DFT results

r²SCAN+rVV10 predicts that Ti_In in indium(III) arsenide (InAs) has a Bader charge of the Ti atom (defect charge +1) of 1.56 e.

r²SCAN+rVV10 predicts that Ti_i in rhombohedral antimony(III) telluride (space group #166) (remark: this charge state isn't settled) has a Bader charge of the Ti atom (defect charge +2) of 1.33 e and a Bader charge of the Ti atom (defect charge +1) of 1.33 e.

r²SCAN+rVV10 predicts that Ti on In's site in zinc-blende InP (space group F-43m) has a Bader charge of the Ti atom (defect charge +1) of 1.65 e and a Bader charge of the Ti atom (defect charge 0) of 1.54 e.

r²SCAN+rVV10 gives a top Ti atom (originally bonded to 5 O) carrying 3 CF3COO (the surface has 3 H on its O atoms) on (110) face of rutile TiO2 without adsorbates (periodic surface cell, 1.15 nm² in area) (remark: a state may be metastable; sensitive to the slab's thickness) a Bader charge of the Ti atom of 2.36 e, a total Bader charge of the ligands of -2.04 e, an outward displacement of the Ti atom of 1.80 Å, a length of the Ti atom's shortest bond to the surface of 1.85 Å and a number of the Ti atom's remaining bonds to the surface of 3.